crystal & space group & system & functional & result & measured \\
\hline
Ga7N2P2As3 & R3m & - & DFT-PBEsol & frequency of the lowest Γ-point optical mode (negative values denote imaginary frequencies) 37.47 cm-1 & - \\
K1 P1 Rb2 & Fm-3m & - & optPBE-vdW & frequency of the lowest Γ-point optical mode (negative values denote imaginary frequencies) 68.22 cm-1 & - \\
Al1 As5 Ga2 La2 & I-4m2 & on the lattice of In2Ga2AlAs5 & PET-OMAD-S (machine-learned potential) & frequency of the lowest Γ-point optical mode (negative values denote imaginary frequencies) -70.58 cm-1 & - \\
Co1 La1 Ni1 P2 & I-4m2 & - & PET-OMat-S (machine-learned potential) & frequency of the lowest Γ-point optical mode (negative values denote imaginary frequencies) 111.1 cm-1 & - \\
ordered In0.75Al0.25P0.5As0.5 & P3m1 & -1.5% uniaxial strain along [1-100] & DFT-HSE06 & frequency of the lowest Γ-point optical mode (negative values denote imaginary frequencies) 39.79 cm-1 & - \\
Ba2 F6 Mg1 & P-3m1 & - & DFT-PBEsol & frequency of the lowest Γ-point optical mode (negative values denote imaginary frequencies) -52.05 cm-1; average high-frequency dielectric constant 2.628; zero-frequency electronic refractive index (directional average) 1.621; linear birefringence (e-ray index minus o-ray index) 0.009 & - \\
Nb3W2V & P4/mmm & - & DFT-r2SCAN & frequency of the lowest Γ-point optical mode (negative values denote imaginary frequencies) 64.00 cm-1 & - \\
Mg3Cu2In & P4/mmm & - & DFT-HSE06 & frequency of the lowest Γ-point optical mode (negative values denote imaginary frequencies) 58.95 cm-1 & - \\
Cu1 Na2 S4 Sb1 & I-42m & - & HSEsol & frequency of the lowest Γ-point optical mode (negative values denote imaginary frequencies) 70.84 cm-1 & - \\
TiP-type MoC & - & at 8 GPa & HISS & frequency of the lowest Γ-point optical mode (negative values denote imaginary frequencies) 165.4 cm-1 & - \\
Mo1 N1 & P63/mmc & +2.4% biaxial strain in the (11-20) plane & HISS & frequency of the lowest Γ-point optical mode (negative values denote imaginary frequencies) 113.7 cm-1 & - \\
ordered Na0.5Li1.5BeS2 & Cm & at 4 GPa & DFT-r2SCAN & frequency of the lowest Γ-point optical mode (negative values denote imaginary frequencies) 133.0 cm-1 & - \\
C1 W2 & R-3m & - & DFT-PBEsol & frequency of the lowest Γ-point optical mode (negative values denote imaginary frequencies) 120.8 cm-1; basal-plane resistivity due to electron-phonon scattering at room temperature 10.55 uOhm cm; c-axis electron-phonon resistivity at room temperature 15.76 uOhm cm; λ_ep 0.460; electron mean free path at room temperature 7.318 nm & C1 W2 (L'3 type, hexagonal, P63/mmc): resistivity 80 μΩ cm; C1 W2 (phase not stated): resistivity 80 μΩ cm \\
Hf1 N4 V3 & Pmm2 & - & DFT-PBEsol & frequency of the lowest Γ-point optical mode (negative values denote imaginary frequencies) 181.2 cm-1; λ_ep 0.474; electron mean free path at room temperature 2.788 nm & - \\
Cd1 Sn1 Te2 & P3m1 & +3% biaxial strain in the (0001) plane & rVV10 & frequency of the lowest Γ-point optical mode (negative values denote imaginary frequencies) 12.85 cm-1 & - \\
Ag2 Cu1 Nb1 & P4/mmm & - & DFT-PBEsol & frequency of the lowest Γ-point optical mode (negative values denote imaginary frequencies) 52.31 cm-1 & - \\
AlGaSnI6 & R3 & +0.5% uniaxial strain along [1-100] & r2SCAN+D3(BJ) & frequency of the lowest Γ-point optical mode (negative values denote imaginary frequencies) 22.48 cm-1 & - \\
Al1 O6 Sc1 W1 & P312 & - & PET-OMAD-S+D3(BJ) (machine-learned potential) & frequency of the lowest Γ-point optical mode (negative values denote imaginary frequencies) 114.1 cm-1; orientation-averaged phonon thermal conductivity at room temperature 7.500 W/m-K; κ_ph(300 K) perpendicular to the c axis 7.766 W/m-K; κ_L,c(300 K) 6.967 W/m-K; mean phonon thermal conductivity κ_ph at room temperature, excluding phonon-isotope scattering 7.532 W/m-K & - \\
ordered Sc0.25Ga0.25Al0.5N & P-42m & +1% biaxial strain in the (001) plane & DFT-PBEsol & frequency of the lowest Γ-point optical mode (negative values denote imaginary frequencies) 204.7 cm-1; orientation-averaged phonon thermal conductivity at room temperature 63.02 W/m-K; κ_ph(300 K) perpendicular to the c axis 63.88 W/m-K; κ_L,c(300 K) 61.29 W/m-K; mean phonon thermal conductivity κ_ph at room temperature, excluding phonon-isotope scattering 64.47 W/m-K & - \\
CaCu & Cmcm & on the lattice of CaAu & DFT (LDA) & frequency of the lowest Γ-point optical mode (negative values denote imaginary frequencies) 124.8 cm-1 & - \\
ordered Cs0.5K0.25Rb0.25CaSb & I4mm & -1.5% uniaxial strain along [100], other dimensions held & DFT-PBEsol & frequency of the lowest Γ-point optical mode (negative values denote imaginary frequencies) 37.18 cm-1; average high-frequency dielectric constant 6.342; zero-frequency electronic refractive index (directional average) 2.518 & - \\
Nb2 Zn1 & I4/mmm & - & DFT-PBEsol & frequency of the lowest Γ-point optical mode (negative values denote imaginary frequencies) 166.3 cm-1; basal-plane resistivity due to electron-phonon scattering at room temperature 56.08 uOhm cm; c-axis electron-phonon resistivity at room temperature 28.27 uOhm cm; λ_ep 0.567; electron mean free path at room temperature 3.165 nm & - \\
Cd1 La2 O2 & I4/mmm & - & PET-OMat-S (machine-learned potential) & frequency of the lowest Γ-point optical mode (negative values denote imaginary frequencies) 69.54 cm-1 & - \\
B2 Ru2 Tb1 & I4/mmm & - & DFT-PBEsol & frequency of the lowest Γ-point optical mode (negative values denote imaginary frequencies) 100.8 cm-1 & - \\